Calculations on the (110) surface of MgZnSe2 (I-42d) (4.1 Å film) with HSE06 hybrid DFT yield an electron affinity of 3.03 eV.
Calculations on LaAu₃As₂ (P-1) with DFT (PBEsol) yield a lowest optical phonon at the zone centre (negative if imaginary) of 28.27 cm⁻¹.